Simulation summary

normal Hf-O bond in the near-interface region of HfO2 on Si(001), 1.7 Å into the amorphous HfO2 from interface 1, the upper (001) face of Si against HfO2, total charge 0, reaction: Hf-O + NH3 → Hf-NH2 + H-O
functional: r2SCAN+rVV10
remark: one path at one site in one model; the bonds that change differ from those named; not checked against measurements
forward barrier height: 1.50 eV
reverse reaction barrier: 0.49 eV
ΔE_rxn: 1.00 eV

interface-adjacent O vacancy in the SiO2/4H-SiC(11-20) heterostructure, 3.2 Å into the amorphous SiO2 from interface 1, total charge 0, reaction: Si-Si + H2 → Si-H + H-Si
functional: HSE06
remark: one path at one site in one model; may include a change elsewhere in the stack; not checked against measurements
forward barrier height: 2.65 eV
reverse reaction barrier: 2.80 eV
ΔE_rxn: -0.16 eV

missing O atom near the interface of amorphous HfO2 with amorphous SiO2, 0.3 Å into the amorphous SiO2 from interface 2, total charge +1, reaction: H in the O vacancy → the vacancy + H on a nearby anion
functional: HSE06
remark: one path at one site in one model; not checked against measurements
forward barrier height: 2.33 eV
reverse reaction barrier: 0.07 eV
ΔE_rxn: 2.26 eV

O vacancy in the near-interface region of SiO2 on polar-face GaN, 1.1 Å into the amorphous SiO2 from interface 2, the N face, (000-1), of GaN against SiO2, total charge 0, reaction: Si-Si + a free H atom → Si• + H-Si, or a bridge of H
functional: RPBE
remark: one path at one site in one model; not checked against measurements
forward barrier height: 0.43 eV
reverse reaction barrier: 1.42 eV
ΔE_rxn: -0.99 eV

a Si dangling bond (backed by three O) near the interface of SiO2 on Si(001) (model 3), 3.6 Å into the amorphous SiO2 from interface 2, total charge 0, reaction: Si-H + H2O → Si-OH + H2
functional: RPBE
remark: one path at one site in one model; not checked against measurements
forward barrier height: 1.41 eV
reverse reaction barrier: 2.08 eV
ΔE_rxn: -0.66 eV

V_O near the interface of amorphous HfO2 deposited on monolayer WS2, 6.1 Å into the amorphous HfO2 from interface 1, total charge 0, reaction: the O vacancy + H2 → 2 H on its cations
functional: RPBE
remark: one path at one site in one model; the H2 is bound to the site; not checked against measurements
forward barrier height: 0.09 eV
reverse reaction barrier: 1.47 eV
ΔE_rxn: -1.38 eV

a regular As-As bond near the interface of Al2O3 on As-terminated In0.5Ga0.5As(001), 1.2 Å into the In0.5Ga0.5As from interface 2, the lower As-terminated (001) face of In0.5Ga0.5As against Al2O3, total charge 0, reaction: among the atoms of As-As + HF, a step that breaks As-H, As-As and Al-F and forms As-As, As-H, Al-O, Al-F, O-Al and Al-F
functional: RPBE
remark: one path at one site in one model; a more direct path may be much lower; not checked against measurements
forward barrier height: 1.05 eV
reverse reaction barrier: 1.85 eV

missing O atom near the interface of a GeO2 film on Ge(001), 0.6 Å into the amorphous GeO2 from interface 1, total charge 0, reaction: among the atoms of Ge-Ge + NH3, a step that breaks N-H and forms Ge-H
functional: r2SCAN+rVV10
remark: one path at one site in one model; a more direct path may be much lower; an end point may not be fully relaxed; the path dips below its start; not checked against measurements
forward barrier height: 0.39 eV

near-interface Ge dangling bond with three Ge–Si back bonds in the SiO2/unstrained Si0.75Ge0.25(001) system, 0.5 Å into the Si0.75Ge0.25 from interface 2, total charge 0, reaction: Ge• + H2O → Ge-OH + H
functional: RPBE
remark: one path at one site in one model; the released atom ends up bonded, not free; the reactants have a lower arrangement; not checked against measurements
forward barrier height: 0.95 eV
ΔE_rxn: 0.38 eV

regular Al-O bonding site near the all-amorphous interface of Al2O3 on SiO2, 0.6 Å into the amorphous Al2O3 from interface 1, total charge 0, reaction: among the atoms of Al-O + HF, a step that breaks Al-O, Al-O, Al-F and O-H and forms Al-F, Al-F, O-H and O-H
functional: RPBE
remark: one path at one site in one model; a more direct path may be much lower; not checked against measurements
forward barrier height: 2.54 eV
reverse reaction barrier: 2.44 eV

a Ge dangling bond (backed by two Si and one Ge) near the interface of SiO2 on relaxed Si0.25Ge0.75(001), 1.4 Å into the Si0.25Ge0.75 from interface 1, total charge 0, reaction: Ge• + HCl → Ge-Cl + H
functional: HISS
remark: one path at one site in one model; the released atom ends up bonded, not free; not checked against measurements
forward barrier height: 1.11 eV
reverse reaction barrier: 1.23 eV
ΔE_rxn: -0.12 eV

Si dangling bond with one back bond each to Ge, O and Si near the SiO2/Si0.5Ge0.5(001) interface (Si0.5Ge0.5 strained to Si), 0.7 Å into the Si0.5Ge0.5 from interface 2, total charge 0, reaction: Si-H + HF → Si-F + H2
functional: HSE06
remark: one path at one site in one model; not checked against measurements
forward barrier height: 1.32 eV

Ga dangling bond back-bonded to three N atoms near the interface of SiO2 on the polar faces of Al0.25Ga0.75N, 0.6 Å into the Al0.25Ga0.75N from interface 1, the metal face, (0001), of Al0.25Ga0.75N against SiO2, total charge 0, reaction: Ga-H → bare Ga + H on a nearby anion
functional: HSE06
remark: one path at one site in one model; not checked against measurements
forward barrier height: 1.93 eV